{"formula": "Sc3InO4Cl2Br2", "sg": "#42", "xc": "SCAN+rVV10", "conduction-band effective mass [m0]": 0.75}
{"formula": "PtRh2Cu", "sg": "Cmmm", "xc": "DFT (PBEsol)", "volume [Å3/atom]": 13.5}
{"formula": "Mg2SiTe2Se2", "sg": "#42", "xc": "r²SCAN+D4", "conduction-band effective mass [m0]": 0.66}
{"formula": "La2RuLi3", "sg": "R-3m", "xc": "DFT (r2SCAN)", "electronic DOS in a window of about ±0.2 eV centered on the Fermi energy [states/eV per atom]": 0.513, "direction-averaged Drude plasma frequency [eV]": 3.349, "bare in-plane plasma frequency ωp,ab [eV]": 3.122, "Drude plasma energy ħω_p along the c axis [eV]": 3.762, "mean ρ0 × λ over crystal directions [10⁻¹⁶ Ω m²]": 21.71, "ab-plane ρ × λ [10⁻¹⁶ Ω m²]": 24.00}
{"formula": "SrMg2AuGa", "sg": "#107", "xc": "PET-OMAD-S (machine-learned potential)", "C44 [GPa]": 22.90, "Poisson's ratio (Hill)": 0.344, "polycrystalline longitudinal sound velocity [km/s]": 3.431, "aggregate shear-wave velocity VS [km/s]": 1.673, "θD from elastic constants [K]": 195.8}
{"formula": "Ti5Pt3", "sg": "#229", "xc": "PET-OMAD-S (machine-learned potential)", "volume [Å3/atom]": 15.4}
{"formula": "Ir2ZnGa", "sg": "#123", "xc": "DFT (r2SCAN)", "crystal density [g/cm3]": 15.83, "average nearest-neighbour interatomic distance [Å]": 2.599, "a-axis lattice constant [Å]": 3.009, "c [Å]": 6.022, "mean bond length between the Ga site and its 8 nearest neighbours [Å]": 2.592}
{"formula": "La6MnZnN2", "sg": "#139", "case": "+1.2% biaxial strain parallel to (110)", "xc": "DFT (PBEsol)", "electronic DOS in a window of about ±0.2 eV centered on the Fermi energy [states/eV per atom]": 0.995, "degree of spin polarisation around EF [%]": -8.44, "maximum atom-resolved spin moment [μ_B]": 3.817, "total energy per atom referenced to zero strain [meV/atom]": 2.097, "direction-averaged in-plane stress σip (positive for tension) [GPa]": 1.124}
{"formula": "SnSeTe", "sg": "C2/m", "xc": "PET-OMat-S (machine-learned potential)", "remark": "doubtful: it relaxed to a cell whose proportions differ from the given one's by over 8%", "volume [Å3/atom]": 32.0}
{"formula": "Ga3N2As", "sg": "#156", "case": "+1% biaxial strain parallel to (10-10)", "xc": "hybrid DFT (HSE06)", "theoretical energy gap [eV]": 0.00}
{"formula": "FrCs4HBr4", "sg": "#87", "case": "+3% uniaxial deformation along [100], cell otherwise fixed", "xc": "PET-MAD-S 1.6 (machine-learned potential)", "total energy per atom referenced to zero strain [meV/atom]": 2.724, "longitudinal stress in uniaxial tension (+) or compression (−) [GPa]": 0.571}
{"formula": "Hf2MoPd", "sg": "#123", "xc": "hybrid DFT (HSE06)", "remark": "without LO-TO splitting", "maximum zone-center phonon frequency (no LO-TO splitting) [cm-1]": 211}
{"formula": "Mo2NiRh", "sg": "#25", "case": "cell parameters taken from Mo2IrRh", "xc": "hybrid DFT (HSE06)", "electronic DOS in a window of about ±0.2 eV centered on the Fermi energy [states/eV per atom]": 0.625, "mean magnitude of the group velocity on the Fermi surface [10⁵ m/s]": 4.736}
{"formula": "ordered MgSiP1.5As0.5", "sg": "#5", "xc": "DFT (PBEsol)", "remark": "doubtful", "direction-averaged optical dielectric constant": 9.217, "polarization-averaged long-wavelength refractive index": 3.036}
{"formula": "ordered AlP0.5Sb0.5", "sg": "#160", "case": "under 1 GPa", "xc": "DFT (r2SCAN)", "volume [Å3/atom]": 24.4}
{"formula": "Mo3Al", "sg": "#63", "xc": "DFT (PBEsol)", "B0 [GPa]": 225}
{"formula": "YSc2In2N5", "sg": "Cm", "case": "+4.5% biaxial strain in the (001) plane", "xc": "DFT (PBEsol)", "lowest optical-branch frequency at the BZ center (negative for an imaginary mode) [cm-1]": 84.25, "direction-averaged optical dielectric constant": 9.755, "polarization-averaged long-wavelength refractive index": 3.123}
{"formula": "ordered Cs0.5Na0.5GeH3", "sg": "#6", "xc": "PET-OMat-S (machine-learned potential)", "volume [Å3/atom]": 21.1}
{"formula": "Mn4RhAu3", "sg": "#139", "xc": "DFT (PBEsol)", "remark": "not the ground state", "C13 [GPa]": 143.4, "C33 [GPa]": 177.6, "C44 [GPa]": 88.82, "maximum atom-resolved spin moment [μ_B]": 3.825, "Poisson's ratio (Hill)": 0.361, "polycrystalline longitudinal sound velocity [km/s]": 3.949}
{"formula": "Rb4H3I", "sg": "#221", "xc": "DFT (r2SCAN)", "volume [Å3/atom]": 38.3}
{"formula": "ordered Ba0.2Ca0.8O", "sg": "#12", "xc": "DFT (PBEsol)", "direction-averaged optical dielectric constant": 4.006, "polarization-averaged long-wavelength refractive index": 2.002}
{"formula": "Sn2Se3", "sg": "#166", "xc": "DFT (LDA)", "electronic DOS in a window of about ±0.2 eV centered on the Fermi energy [states/eV per atom]": 0.352, "G_VRH [GPa]": 15.74, "VRH-averaged elastic modulus E [GPa]": 42.57, "C11 [GPa]": 89.65, "C12 [GPa]": 37.64, "C13 [GPa]": 36.02}
{"formula": "CoNi3", "sg": "R-3m", "xc": "EAM (force field)", "B0 [GPa]": 183}
{"formula": "ordered In1.25Ga0.25Al0.5O3", "sg": "#1", "case": "+3% biaxial strain parallel to (100)", "xc": "DFT (PBEsol)", "lowest optical-branch frequency at the BZ center (negative for an imaginary mode) [cm-1]": 98.48, "direction-averaged optical dielectric constant": 4.527, "polarization-averaged long-wavelength refractive index": 2.128}
{"formula": "CaTlSbI4Br2", "sg": "#5", "xc": "DFT (LDA)", "theoretical energy gap [eV]": 2.19}
{"formula": "Cu2SiSe3", "sg": "#36", "xc": "B3LYP", "volume [Å3/atom]": 22.2}
{"formula": "ordered TaGe0.5Si1.5", "sg": "#129", "xc": "PET-OMAD-S (machine-learned potential)", "C44 [GPa]": 141.2, "Poisson's ratio (Hill)": 0.242, "polycrystalline longitudinal sound velocity [km/s]": 5.633, "aggregate shear-wave velocity VS [km/s]": 3.288, "θD from elastic constants [K]": 442.4}
{"formula": "SiGe", "sg": "P21", "case": "-2% uniaxial strain along [100]", "xc": "DFT (r2SCAN)", "lowest optical-branch frequency at the BZ center (negative for an imaginary mode) [cm-1]": 74.48, "direction-averaged optical dielectric constant": 21.36, "polarization-averaged long-wavelength refractive index": 4.621}
{"formula": "Ge5Sn", "sg": "I-4m2", "xc": "DFT (PBEsol)", "electronic DOS in a window of about ±0.2 eV centered on the Fermi energy [states/eV per atom]": 0.049}
{"formula": "rock-salt GaTe", "sg": "Fm-3m", "case": "+6.75% shear strain between [001] and [110]", "xc": "DFT (LDA)", "lowest optical-branch frequency at the BZ center (negative for an imaginary mode) [cm-1]": 86.03}
{"formula": "Na2B2ZrO6", "sg": "R-3m", "xc": "B3PW91", "volume [Å3/atom]": 11.8}
{"formula": "BaCaPtGa", "sg": "#160", "xc": "hybrid DFT (HSE06)", "theoretical energy gap [eV]": 0.00}